{"formula": "the reaction 1/2 [RuCl2(CO)3]2(g) + HCHO(g) → Ru(s) + 4 CO(g) + 2 HCl(g)", "xc": "CCSD(T) with measured sublimation enthalpies", "enthalpy change of the reaction at 298 K [eV]": 2.07}
{"formula": "reaction 2 Ir(CH2CHCH2)(CO)3(g) + 11 AlH3(N(CH3)3)(g) → Ir2Al9(s) + 2 AlH2(CH2CHCH2)(g) + 11 N(CH3)3(g) + 6 CO(g) + 29/2 H2(g)", "xc": "CCSD(T) with measured sublimation enthalpies and rev-vdW-DF2's formation energy of the solid", "enthalpy change of the reaction at 298 K [eV]": -0.34}
{"formula": "Mo deposition reaction MoOCl4(g) + 4/3 NH3(g) → Mo(s) + 2/3 N2(g) + 1/2 O2(g) + 4 HCl(g)", "xc": "ωB97M(2) with measured sublimation enthalpies", "remark": "the same calculation in ωB97M-V missed its lab check", "enthalpy change of the reaction at 298 K [eV]": 2.73}
{"formula": "the reaction Ir(CH2CHCH2)3(g) + AlH3(N(CH3)3)(g) → IrAl(s) + 11/2 C2H4(g) + HCN(g) + 2 H2(g)", "xc": "ωB97M-V with measured sublimation enthalpies and rev-vdW-DF2's formation energy of the solid", "remark": "this method missed its lab check", "enthalpy change of the reaction at 298 K [eV]": 0.55}
{"formula": "deposition of solid Ir from IrH(PF3)4 vapor and 1/4 equiv of CH3CH2OH gas with release of 4 PF3, 1/2 CH4 and 1/4 H2O as gases", "xc": "ωB97M-V with measured sublimation enthalpies", "remark": "this method missed its lab check", "enthalpy change of the reaction at 298 K [eV]": 1.96}
{"formula": "reaction MoOCl4(g) + 7/2 SiH2I2(g) → MoSi2(s) + 5/6 SiCl4(g) + 2/3 SiClI3(g) + H2O(g) + 5 HI(g)", "xc": "ωB97M-V with measured sublimation enthalpies and rev-vdW-DF2's formation energy of the solid", "remark": "this method missed its lab check", "enthalpy change of the reaction at 298 K [eV]": -2.98}
{"formula": "reaction 4 Ru(tmm)(CO)3(g) + 95/3 Al(CH3)3(g) + 16/3 H2(g) → Ru4Al13(s) + 56/3 AlH(CH3)2(g) + 8 C2H2(g) + 12 CO(g) + 173/3 CH3(g)", "case": "tmm: trimethylenemethane", "xc": "ωB97M(2) with measured sublimation enthalpies and rev-vdW-DF2's formation energy of the solid", "remark": "the same calculation in ωB97M-V missed its lab check", "enthalpy change of the reaction at 298 K [eV]": 124.32}
{"formula": "reaction Ti(N(CH3)2)4(g) + 2 Al(CH3)2Cl(g) → TiAl(s) + Al(CH3)Cl2(g) + 1/2 HN(CH3)2(g) + 7/2 CH3NCH2(g) + 3 CH4(g)", "xc": "ωB97M-V with measured sublimation enthalpies and rev-vdW-DF2's formation energy of the solid", "remark": "this method missed its lab check", "enthalpy change of the reaction at 298 K [eV]": 2.51}